Calculated properties

Si vacancy in K6Si2O7 (space group P21/c) (in the growth that favours it most) was studied in r2SCAN with HSE06 band edges, where its midgap formation energy equals 2.97 eV.